Computed values

Task: estimate the ωB97M-V//ωB97X-D3(BJ) result for gaseous HfCl3⁻ (anion of: hafnium trichloride).
Answer: spin degeneracy of the electronic ground state 1

Q: What does ωB97M-V//ωB97X-D3(BJ) give for gaseous SnH2(SiH3)⁻ (anion of: dihydrido(silyl)tin)?
A: The spin degeneracy of the electronic ground state is 1.

Q: What does ωB97M-V//ωB97X-D3(BJ) give for gaseous LuH (name: lutetium monohydride)?
A: The spin degeneracy of the electronic ground state is 1.

Task: estimate the ωB97M-V//ωB97X-D3(BJ) result for gaseous Hf(MeCp)(NMe2)2⁺ (cation of: bis(dimethylamido)(methylcyclopentadienyl)hafnium).
Answer: spin degeneracy of the electronic ground state 1